Computed values

At the r2SCAN level, YScRuPt (space group P4mm, No. 99) shows an electrons per atom (filled shells, Pt 5d) of 9.0 and a band centre from the Fermi level (filled shells, Pt 5d) of -3.63 eV.

According to r2SCAN, Y6Pd2Si (space group P-62m) has an electrons per atom (filled shells, Y 4d) of 2.0, a band centre from the Fermi level (filled shells, Y 4d) of -1.58 eV, an electrons per atom (filled shells, Pd 4d) of 9.3, a band centre from the Fermi level (filled shells, Pd 4d) of -3.23 eV, an electrons per atom (filled shells, Si 3p) of 3.2 and a band centre from the Fermi level (filled shells, Si 3p) of -2.30 eV.

According to r2SCAN, Sc13Co2 (space group P-1) has an electrons per atom (filled shells, Sc 3d) of 1.9, a band centre from the Fermi level (filled shells, Sc 3d) of -1.18 eV, an electrons per atom (filled shells, Co 3d) of 8.0 and a band centre from the Fermi level (filled shells, Co 3d) of -2.16 eV.

According to r2SCAN, AlB2-type LuB2 has an electrons per atom (filled shells, Lu 5d) of 2.1, a band centre from the Fermi level (filled shells, Lu 5d) of -3.42 eV, an electrons per atom (filled shells, Lu 4f) of 14, a band centre from the Fermi level (filled shells, Lu 4f) of -3.75 eV, an electrons per atom (filled shells, B 2p) of 2.4 and a band centre from the Fermi level (filled shells, B 2p) of -3.41 eV.

According to r2SCAN, Hg2WO4 (space group C2/c, No. 15) has an electrons per atom (filled shells, Hg 5d) of 9.9, a band centre from the valence band top (filled shells, Hg 5d) of -5.47 eV, an electrons per atom (filled shells, W 5d) of 3.1, a band centre from the valence band top (filled shells, W 5d) of -4.56 eV, an electrons per atom (filled shells, O 2p) of 4.9 and a band centre from the valence band top (filled shells, O 2p) of -3.10 eV.

At the r2SCAN level, NbNi8 (space group I4/mmm) shows an electrons per atom (filled shells, Nb 4d) of 4.4, a band centre from the Fermi level (filled shells, Nb 4d) of -3.57 eV, an electrons per atom (filled shells, Ni 3d) of 8.8 and a band centre from the Fermi level (filled shells, Ni 3d) of -2.14 eV.

According to r2SCAN, WNi14Ge (space group P4/mmm, No. 123) has an electrons per atom (filled shells, W 5d) of 5.0, a band centre from the Fermi level (filled shells, W 5d) of -3.80 eV, an electrons per atom (filled shells, Ni 3d) of 8.8, a band centre from the Fermi level (filled shells, Ni 3d) of -2.25 eV, an electrons per atom (filled shells, Ge 4s) of 1.5 and a band centre from the Fermi level (filled shells, Ge 4s) of -10.24 eV.

According to r2SCAN, Sr3NiGa2 (space group Pnma, No. 62) has an electrons per atom (filled shells, Ni 3d) of 9.0, a band centre from the Fermi level (filled shells, Ni 3d) of -1.68 eV, an electrons per atom (filled shells, Ga 4s) of 1.6, a band centre from the Fermi level (filled shells, Ga 4s) of -6.01 eV, an electrons per atom (filled shells, Ga 4p) of 3.0 and a band centre from the Fermi level (filled shells, Ga 4p) of -1.42 eV.

At the r2SCAN+rVV10 level, K2AgSn3S8 (space group R3m, No. 160) shows an electrons per atom (filled shells, K 3p) of 6.0, a band centre from the Fermi level (filled shells, K 3p) of -14.05 eV, an electrons per atom (filled shells, Ag 4d) of 9.6, a band centre from the Fermi level (filled shells, Ag 4d) of -3.97 eV, an electrons per atom (filled shells, Sn 5s) of 1.2 and a band centre from the Fermi level (filled shells, Sn 5s) of -8.53 eV.

According to r2SCAN, EuCuGa3 (space group I4mm) has an electrons per atom (filled shells, Eu 5d) of 1.8, a band centre from the Fermi level (filled shells, Eu 5d) of -2.91 eV, an electrons per atom (filled shells, Eu 4f) of 6.8, a band centre from the Fermi level (filled shells, Eu 4f) of -0.38 eV, an electrons per atom (filled shells, Cu 3d) of 9.7 and a band centre from the Fermi level (filled shells, Cu 3d) of -3.44 eV.

According to r2SCAN, Y3PtSe2 (space group Fddd, No. 70) has an electrons per atom (filled shells, Y 4d) of 2.0, a band centre from the Fermi level (filled shells, Y 4d) of -3.13 eV, an electrons per atom (filled shells, Pt 5d) of 9.0, a band centre from the Fermi level (filled shells, Pt 5d) of -3.77 eV, an electrons per atom (filled shells, Se 4p) of 4.7 and a band centre from the Fermi level (filled shells, Se 4p) of -4.43 eV.

According to r2SCAN, La2Rh7 (space group R-3m) has an electrons per atom (filled shells, La 5d) of 2.1, a band centre from the Fermi level (filled shells, La 5d) of -2.52 eV, an electrons per atom (filled shells, La 4f) of 0.2, a band centre from the Fermi level (filled shells, La 4f) of -1.69 eV, an electrons per atom (filled shells, Rh 4d) of 8.2 and a band centre from the Fermi level (filled shells, Rh 4d) of -2.44 eV.